Simulation summary

formula  symmetry  functional  result
Ag2ClF2  Fddd  r2SCAN shifted to the HSE06 gap  α_direct at λ = 589 nm 35 per μm
AgNbS4  P1  r2SCAN shifted to the HSE06 gap  α_direct at λ = 589 nm 11 per μm
AcIrH4  C2/c  r2SCAN shifted to the HSE06 gap with spin–orbit coupling  α_direct at λ = 589 nm 3.3 per μm
CaNiOTe  P21/m  r2SCAN shifted to the HSE06 gap  α_direct at λ = 589 nm 68 per μm
Na5OsO6  C2/m  r2SCAN shifted to the HSE06 gap  α_direct at λ = 589 nm 4.1 per μm
K2FeSe2  Ibam  r2SCAN+rVV10 shifted to the HSE06 gap  α_direct at λ = 589 nm 18 per μm
Sr2VMoO6  Cmmm  r2SCAN+U shifted to the HSE06 gap  α_direct at λ = 589 nm 25 per μm
RbAg2MnCl8  P-1  r2SCAN+U+rVV10 shifted to the HSE06 gap  α_direct at λ = 589 nm 3.3 per μm
C12H10Br3N3O2  P-1  r2SCAN+rVV10 shifted to the HSE06 gap  α_direct at λ = 589 nm 14 per μm
TlTcBr6  C2/m  r2SCAN+rVV10 shifted to the HSE06 gap  α_direct at λ = 589 nm 17 per μm
RbAgIBr6  Imm2  r2SCAN+rVV10 shifted to the HSE06 gap  α_direct at λ = 589 nm 5.6 per μm; ideal solar cell efficiency for a 0.5 μm thick absorber with direct absorption only 20.1 %
SrPdVO5  P-1  r2SCAN shifted to the HSE06 gap  α_direct at λ = 589 nm 26 per μm